Relaxed structures from a DFT study of As on Ga's site at the Ga core of the 90° Shockley partial in GaP (F-43m)

They can include metastable forms and reference structures, such as a clean host or a free molecule. Learned potentials proposed many of the starting structures, and made any amorphous part.

The defect in the dipole's cell (AsGa287P288, charge -2), relaxed in r2SCAN:
576
Lattice="18.8726 -18.9398 0.0166 21.1277 18.9398 -0.0294 0 0 15.4207" pbc="T T T"
Ga 21.838 -15.374 0.016
P 21.745 -13.011 0.01
Ga 17.296 -12.22 0.011
P 10.556 -9.852 0.017
P 17.273 -9.853 0.008
P 23.921 -9.836 0.004
Ga 19.505 -9.066 0.01
P 19.547 -6.702 0.01
P 26.162 -6.715 0.007
Ga 28.381 -5.953 0.026
Ga 8.25 -5.886 0.016
Ga 15.094 -5.888 0.001
Ga 21.778 -5.909 0.011
P 28.44 -3.592 0.024
P 8.159 -3.534 0.025
P 21.904 -3.546 0.011
Ga 3.653 -2.754 0.019
Ga 17.491 -2.751 0.005
Ga 24.142 -2.751 0.015
P 17.818 -0.401 -0.006
Ga 1.054 0.399 0.005
Ga 20.062 0.4 0.002
P 7.312 2.77 0.014
P 20.333 2.757 0.003
P 13.799 2.868 0
Ga 15.993 3.598 0.003
Ga 22.579 3.555 0.009
P 16.067 5.941 0.005
P 22.681 5.919 0.003
P 29.427 5.876 0.011
Ga 18.273 6.719 -0.001
Ga 24.924 6.698 0.009
Ga 31.674 6.69 -0.007
P 11.66 9.044 -0.007
P 18.292 9.072 -0.001
P 24.95 9.067 0
Ga 13.881 9.784 0.005
Ga 20.501 9.869 -0.007
Ga 27.186 9.859 0.008
P 13.865 12.117 0.024
P 20.461 12.229 -0.015
P 27.153 12.227 -0.004
Ga 22.675 13.023 -0.014
P 22.565 15.384 -0.025
P 3.305 -0.396 0.059
P 9.655 -0.443 0.135
Ga 7.514 0.391 0.148
Ga 29.417 3.486 0.054
Ga 30.671 -2.909 0.169
Ga 13.318 0.571 0.247
P 31.265 -0.609 0.581
Ga 11.155 0.584 1.46
P 33.311 -0.603 1.606
P 11.78 -3.443 1.813
P 16.31 -16.174 1.93
Ga 18.525 -15.371 1.939
P 18.422 -13.01 1.937
P 25.032 -12.973 1.921
Ga 13.902 -12.253 1.935
Ga 20.64 -12.219 1.937
P 13.905 -9.861 1.929
P 20.614 -9.858 1.935
P 27.215 -9.864 1.914
Ga 16.15 -9.065 1.937
Ga 22.83 -9.057 1.936
Ga 29.429 -9.123 1.933
P 29.422 -6.79 1.949
P 16.194 -6.691 1.938
P 22.867 -6.701 1.937
P 9.447 -6.631 1.939
Ga 18.444 -5.909 1.939
Ga 25.087 -5.913 1.936
Ga 11.71 -5.821 1.886
P 25.194 -3.556 1.941
P 18.577 -3.545 1.94
Ga 33.742 -2.921 1.9
Ga 14.125 -2.697 1.91
Ga 20.832 -2.746 1.94
P 21.166 -0.394 1.92
P 27.716 -0.431 1.936
Ga 23.452 0.396 1.91
Ga 37.749 0.403 1.892
P 4.051 2.77 1.933
P 10.563 2.845 1.859
P 17.041 2.756 1.927
P 23.705 2.756 1.923
Ga 32.813 3.42 1.912
Ga 25.99 3.509 1.942
Ga 6.22 3.622 1.911
Ga 19.256 3.554 1.932
Ga 12.723 3.681 1.906
P 32.789 5.835 1.909
P 19.359 5.917 1.927
P 26.056 5.892 1.928
P 12.766 6.005 1.927
Ga 8.366 6.735 1.867
Ga 14.983 6.72 1.933
Ga 21.58 6.714 1.93
P 14.985 9.058 1.943
P 21.61 9.079 1.923
P 28.333 9.065 1.933
Ga 17.185 9.851 1.926
Ga 23.836 9.873 1.925
P 17.145 12.202 1.92
P 23.804 12.239 1.918
Ga 19.34 13.007 1.912
Ga 26.031 13.046 1.925
P 19.23 15.364 1.898
Ga 21.419 16.172 1.9
P 21.11 18.535 1.898
Ga 9.437 -9.028 1.952
Ga 31.643 -6.105 1.983
P 4.814 -3.529 1.956
Ga 27.422 -2.786 1.965
Ga 7.049 -2.675 1.982
P 14.631 -0.381 1.966
Ga 4.372 0.408 2.017
Ga 16.828 0.392 1.95
P 30.475 2.668 2.005
Ga 28.312 6.669 1.957
P 31.618 -3.804 2.071
P 6.62 -0.334 2.154
Ga 29.909 0.351 2.225
P 11.392 -0.355 3.63
Ga 34.246 0.34 3.7
Ga 26.127 -9.077 3.847
P 12.815 -6.642 3.841
Ga 10.766 -2.638 3.781
P 36.601 -0.409 3.762
P 34.019 2.709 3.821
P 13.756 2.771 3.817
P 7.277 2.898 3.846
Ga 36.263 3.532 3.821
Ga 9.47 3.681 3.778
P 22.698 5.924 3.85
P 9.462 6.014 3.798
Ga 31.672 6.665 3.85
Ga 11.67 6.759 3.849
P 18.284 9.055 3.85
P 24.976 9.091 3.847
Ga 20.493 9.857 3.85
P 20.451 12.217 3.841
P 27.219 12.294 3.844
Ga 22.661 13.012 3.841
P 22.54 15.37 3.833
Ga 18.115 16.182 3.816
P 19.635 -16.17 3.869
Ga 21.837 -15.366 3.876
P 15.055 -13.034 3.859
P 21.742 -13.008 3.867
Ga 17.288 -12.233 3.863
Ga 23.946 -12.209 3.862
P 10.557 -9.872 3.871
P 17.273 -9.865 3.861
P 23.917 -9.855 3.862
Ga 19.505 -9.072 3.863
Ga 12.789 -9.033 3.856
P 19.552 -6.709 3.862
P 26.142 -6.733 3.863
Ga 28.353 -5.976 3.875
Ga 15.08 -5.878 3.867
Ga 21.781 -5.907 3.865
Ga 8.336 -5.762 3.871
P 28.384 -3.646 3.902
P 34.832 -3.608 3.859
P 15.186 -3.508 3.874
P 21.913 -3.548 3.863
P 8.361 -3.345 3.874
Ga 3.618 -2.765 3.868
Ga 17.478 -2.742 3.867
Ga 24.15 -2.748 3.879
P 3.249 -0.41 3.896
P 17.84 -0.395 3.902
P 24.468 -0.4 3.866
Ga 1.036 0.404 3.858
Ga 13.588 0.394 3.909
Ga 20.091 0.4 3.865
P 27.079 2.713 3.891
P 20.355 2.76 3.851
Ga 15.963 3.547 3.852
Ga 22.6 3.554 3.853
P 29.425 5.847 3.903
P 16.05 5.907 3.858
Ga 18.261 6.697 3.854
Ga 24.941 6.713 3.852
P 11.663 9.09 3.855
Ga 13.887 9.812 3.879
Ga 27.218 9.902 3.854
P 13.865 12.141 3.906
Ga 16.04 12.979 3.85
Ga 30.566 -2.874 3.972
P 31 -0.631 3.959
Ga 26.752 0.34 3.967
Ga 29.394 3.443 3.956
Ga 7.719 0.584 4.078
Ga 9.936 0.584 5.142
P 33.492 -0.446 5.749
Ga 37.714 0.393 5.708
P 10.518 2.83 5.673
Ga 12.724 3.585 5.743
Ga 8.366 6.76 5.735
P 19.226 15.373 5.75
P 16.286 -16.179 5.784
Ga 18.51 -15.38 5.794
P 18.414 -13.016 5.795
P 25.038 -12.97 5.8
Ga 13.926 -12.232 5.788
Ga 20.634 -12.223 5.796
P 13.917 -9.853 5.781
P 20.608 -9.861 5.794
P 27.22 -9.84 5.776
Ga 16.159 -9.066 5.788
Ga 22.825 -9.061 5.79
Ga 29.434 -9.089 5.796
Ga 9.437 -9.033 5.795
P 29.432 -6.755 5.807
P 16.204 -6.699 5.784
P 22.861 -6.705 5.794
P 9.448 -6.634 5.795
Ga 31.639 -6.013 5.847
Ga 18.45 -5.915 5.788
Ga 25.081 -5.915 5.792
Ga 11.708 -5.822 5.785
P 18.582 -3.556 5.785
P 25.189 -3.568 5.807
P 4.801 -3.549 5.783
P 11.77 -3.433 5.783
Ga 20.831 -2.753 5.787
Ga 33.738 -2.799 5.783
Ga 7.019 -2.688 5.78
Ga 14.097 -2.684 5.823
Ga 27.391 -2.708 5.813
P 21.144 -0.401 5.79
P 27.924 -0.449 5.823
Ga 4.29 0.404 5.823
Ga 16.733 0.4 5.833
Ga 23.382 0.403 5.78
P 4.059 2.773 5.785
P 17.041 2.757 5.78
P 23.683 2.763 5.788
Ga 19.265 3.547 5.777
Ga 25.956 3.547 5.795
Ga 32.876 3.489 5.79
Ga 6.236 3.621 5.791
P 12.752 5.939 5.758
P 19.363 5.913 5.779
P 26.041 5.919 5.788
P 32.825 5.878 5.776
Ga 14.965 6.697 5.784
Ga 21.586 6.707 5.777
Ga 28.298 6.688 5.808
P 14.98 9.043 5.8
P 21.613 9.072 5.774
P 28.328 9.078 5.787
Ga 17.184 9.836 5.776
Ga 23.838 9.864 5.774
P 17.149 12.186 5.768
P 23.802 12.229 5.765
Ga 19.339 13.012 5.766
Ga 26.029 13.031 5.765
Ga 21.418 16.179 5.759
P 21.107 18.543 5.756
P 31.61 -3.686 5.902
P 6.479 -0.371 5.858
P 14.463 -0.338 5.931
P 30.637 2.646 5.887
Ga 31.172 0.305 6.053
P 9.76 -0.392 7.306
Ga 10.404 -2.671 7.607
Ga 26.683 0.347 7.591
Ga 34.569 0.375 7.601
Ga 9.493 3.655 7.603
P 19.64 -16.173 7.722
Ga 21.844 -15.375 7.727
P 15.065 -13.011 7.722
P 21.748 -13.011 7.723
Ga 17.296 -12.219 7.724
Ga 23.946 -12.188 7.72
P 10.551 -9.866 7.726
P 17.271 -9.854 7.722
P 23.922 -9.838 7.719
Ga 12.792 -9.054 7.711
Ga 19.503 -9.067 7.721
Ga 26.136 -9.059 7.707
P 12.836 -6.673 7.696
P 19.541 -6.706 7.723
P 26.16 -6.711 7.72
Ga 8.263 -5.876 7.723
Ga 15.097 -5.903 7.715
Ga 21.77 -5.911 7.72
Ga 28.376 -5.945 7.734
P 21.885 -3.552 7.725
P 28.43 -3.594 7.738
P 34.838 -3.647 7.69
P 8.175 -3.515 7.719
P 15.229 -3.543 7.713
Ga 17.5 -2.758 7.717
Ga 3.658 -2.748 7.722
Ga 24.115 -2.749 7.712
P 17.844 -0.41 7.726
P 24.412 -0.4 7.718
P 36.768 -0.421 7.689
Ga 1.065 0.403 7.732
Ga 20.071 0.401 7.71
P 27.056 2.713 7.714
P 34.072 2.712 7.71
P 7.339 2.784 7.692
P 20.34 2.759 7.713
P 13.837 2.905 7.687
Ga 16.026 3.618 7.702
Ga 22.583 3.557 7.713
Ga 36.289 3.564 7.696
P 29.418 5.838 7.73
P 22.685 5.922 7.712
P 9.459 5.989 7.652
P 16.084 5.957 7.709
Ga 11.673 6.728 7.68
Ga 18.288 6.728 7.706
Ga 24.925 6.706 7.716
Ga 31.66 6.671 7.699
P 11.667 9.063 7.693
P 18.3 9.079 7.705
P 24.954 9.075 7.708
Ga 13.878 9.821 7.726
Ga 20.509 9.873 7.701
Ga 27.192 9.864 7.714
P 20.466 12.232 7.693
P 27.164 12.236 7.7
Ga 16.048 12.951 7.695
Ga 22.68 13.026 7.693
P 22.57 15.386 7.683
Ga 18.124 16.151 7.689
P 3.319 -0.392 7.793
Ga 7.59 0.401 7.758
Ga 29.373 3.426 7.766
P 13.853 12.162 7.758
Ga 30.648 -2.897 7.891
Ga 13.435 0.603 7.865
P 31.217 -0.606 8.384
Ga 11.192 0.602 8.806
P 33.288 -0.599 9.322
P 11.765 -3.409 9.502
P 10.572 2.825 9.481
P 16.324 -16.168 9.641
P 18.426 -13.008 9.648
P 25.046 -12.991 9.634
Ga 13.899 -12.253 9.649
Ga 20.643 -12.22 9.649
P 13.9 -9.862 9.648
P 20.612 -9.861 9.646
P 27.218 -9.86 9.629
Ga 22.827 -9.064 9.647
Ga 29.44 -9.136 9.638
P 29.431 -6.807 9.646
P 22.857 -6.709 9.647
P 9.447 -6.63 9.646
Ga 25.075 -5.928 9.644
Ga 11.704 -5.803 9.59
P 25.161 -3.57 9.643
Ga 33.741 -2.913 9.618
Ga 14.117 -2.686 9.61
P 27.63 -0.444 9.592
Ga 23.339 0.411 9.629
Ga 37.789 0.414 9.611
P 4.078 2.764 9.639
P 17.044 2.758 9.633
P 23.679 2.763 9.647
Ga 32.818 3.426 9.625
Ga 25.965 3.53 9.644
Ga 6.251 3.598 9.604
Ga 19.259 3.554 9.642
Ga 12.726 3.679 9.588
P 32.781 5.836 9.623
P 19.361 5.917 9.636
P 26.044 5.906 9.646
P 12.766 6.004 9.623
Ga 8.37 6.743 9.585
Ga 14.984 6.718 9.634
Ga 21.582 6.716 9.638
P 14.988 9.058 9.647
P 21.614 9.081 9.632
P 28.331 9.064 9.642
Ga 17.191 9.845 9.635
Ga 23.84 9.878 9.634
P 17.154 12.196 9.629
P 23.812 12.245 9.625
Ga 19.349 13.003 9.623
Ga 26.042 13.05 9.63
P 19.244 15.36 9.61
Ga 21.434 16.17 9.613
P 21.137 18.533 9.627
Ga 18.538 -15.367 9.651
Ga 16.146 -9.067 9.651
Ga 9.435 -9.029 9.656
P 16.189 -6.694 9.658
Ga 31.629 -6.056 9.73
Ga 18.437 -5.913 9.652
P 18.561 -3.55 9.662
P 4.828 -3.522 9.656
Ga 20.81 -2.75 9.651
Ga 27.378 -2.805 9.652
Ga 7.064 -2.687 9.689
P 14.609 -0.369 9.667
P 21.094 -0.395 9.661
Ga 4.472 0.41 9.708
Ga 16.816 0.395 9.662
P 30.47 2.637 9.746
Ga 28.306 6.666 9.661
P 31.585 -3.725 9.843
P 6.782 -0.324 9.83
Ga 29.812 0.337 10.017
P 11.236 -0.277 11.007
Ga 34.303 0.38 11.369
Ga 9.502 3.636 11.429
Ga 10.733 -2.589 11.463
P 36.609 -0.413 11.454
Ga 26.596 0.374 11.499
P 34.046 2.733 11.526
P 13.738 2.769 11.509
Ga 36.29 3.55 11.527
P 9.475 5.978 11.501
P 22.56 15.372 11.542
Ga 18.124 16.171 11.521
P 19.653 -16.172 11.578
Ga 21.857 -15.375 11.584
P 15.062 -13.022 11.57
P 21.745 -13.018 11.577
Ga 17.295 -12.227 11.572
Ga 23.949 -12.228 11.57
P 10.553 -9.863 11.58
P 17.273 -9.862 11.573
P 23.909 -9.877 11.571
Ga 19.504 -9.073 11.573
Ga 26.119 -9.111 11.563
Ga 12.783 -9.013 11.568
P 26.117 -6.773 11.571
P 19.545 -6.711 11.574
P 12.801 -6.613 11.555
Ga 28.338 -6.084 11.573
Ga 15.071 -5.862 11.579
Ga 21.772 -5.914 11.572
Ga 8.335 -5.776 11.581
P 28.32 -3.768 11.566
P 21.89 -3.555 11.574
P 34.842 -3.622 11.559
P 15.161 -3.491 11.59
P 8.353 -3.362 11.582
Ga 3.642 -2.765 11.578
Ga 24.118 -2.763 11.569
Ga 17.456 -2.738 11.584
P 3.323 -0.403 11.588
P 17.787 -0.388 11.637
P 24.376 -0.405 11.566
Ga 1.092 0.407 11.562
Ga 13.453 0.397 11.552
Ga 20.04 0.405 11.605
P 27.063 2.715 11.594
P 20.336 2.761 11.574
P 7.309 2.882 11.566
Ga 15.951 3.54 11.553
Ga 22.58 3.562 11.57
P 16.045 5.898 11.56
P 22.689 5.93 11.567
P 29.42 5.855 11.615
Ga 11.676 6.74 11.554
Ga 18.257 6.691 11.563
Ga 24.932 6.721 11.567
Ga 31.67 6.676 11.558
P 18.286 9.049 11.559
P 11.665 9.073 11.565
P 24.972 9.097 11.561
Ga 13.888 9.796 11.583
Ga 20.496 9.854 11.56
Ga 27.215 9.903 11.562
P 13.873 12.127 11.612
P 20.46 12.215 11.551
P 27.216 12.294 11.554
Ga 16.049 12.962 11.558
Ga 22.672 13.013 11.551
Ga 29.396 3.457 11.67
Ga 30.444 -2.929 11.77
Ga 7.789 0.6 11.842
P 29.869 -0.621 12.299
As 10.11 0.451 12.971
P 27.822 -0.599 13.258
P 33.452 -0.466 13.336
Ga 37.723 0.399 13.403
P 10.501 2.782 13.359
Ga 8.38 6.719 13.449
P 21.118 18.541 13.439
P 16.296 -16.177 13.488
Ga 18.52 -15.38 13.5
P 18.415 -13.017 13.502
P 25.043 -12.982 13.51
Ga 13.938 -12.212 13.497
Ga 20.634 -12.228 13.503
P 20.604 -9.867 13.502
P 27.224 -9.873 13.489
P 13.92 -9.835 13.488
Ga 16.162 -9.054 13.498
Ga 22.819 -9.073 13.496
Ga 29.436 -9.119 13.512
Ga 9.437 -9.026 13.507
P 29.429 -6.784 13.521
P 16.202 -6.688 13.493
P 22.848 -6.719 13.501
P 9.444 -6.629 13.509
Ga 31.64 -6.055 13.548
Ga 25.067 -5.955 13.5
Ga 18.449 -5.91 13.5
Ga 11.688 -5.767 13.492
P 4.805 -3.551 13.5
P 18.577 -3.551 13.497
P 25.138 -3.603 13.504
P 11.715 -3.359 13.503
Ga 27.353 -2.907 13.484
Ga 20.827 -2.752 13.504
Ga 33.733 -2.831 13.468
Ga 7.031 -2.714 13.501
Ga 14.05 -2.661 13.534
P 21.14 -0.399 13.511
Ga 4.335 0.401 13.534
Ga 16.628 0.405 13.546
Ga 23.375 0.415 13.507
P 4.073 2.768 13.499
P 17.009 2.755 13.494
P 23.675 2.769 13.501
Ga 12.73 3.546 13.459
Ga 19.24 3.544 13.496
Ga 25.945 3.549 13.496
Ga 32.914 3.534 13.496
Ga 6.251 3.612 13.517
P 12.736 5.908 13.473
P 19.351 5.909 13.494
P 26.039 5.92 13.498
P 32.838 5.909 13.482
Ga 14.956 6.668 13.491
Ga 21.576 6.706 13.493
Ga 28.293 6.704 13.515
P 14.979 9.014 13.501
P 21.609 9.071 13.489
P 28.325 9.088 13.496
Ga 17.181 9.822 13.485
Ga 23.835 9.864 13.489
P 17.154 12.175 13.476
P 23.802 12.229 13.48
Ga 19.344 13.005 13.473
Ga 26.03 13.027 13.48
P 19.236 15.369 13.454
Ga 21.428 16.177 13.464
P 31.61 -3.719 13.607
P 6.546 -0.382 13.585
P 14.313 -0.306 13.633
P 30.682 2.696 13.598
Ga 31.307 0.389 13.84
Ga 34.52 0.348 15.258
P 19.635 -16.175 15.43
P 15.065 -13.014 15.428
Ga 23.941 -12.185 15.425
Ga 26.139 -9.068 15.413
Ga 12.795 -9.036 15.416
P 12.831 -6.652 15.393
P 34.838 -3.647 15.385
P 15.217 -3.527 15.411
Ga 10.368 -2.65 15.417
P 24.543 -0.403 15.366
P 36.74 -0.423 15.361
Ga 26.853 0.385 15.361
P 27.109 2.739 15.393
P 34.071 2.703 15.405
Ga 9.487 3.57 15.353
Ga 36.29 3.556 15.402
P 9.464 5.928 15.366
Ga 11.666 6.705 15.401
Ga 16.048 12.945 15.396
Ga 18.123 16.15 15.384
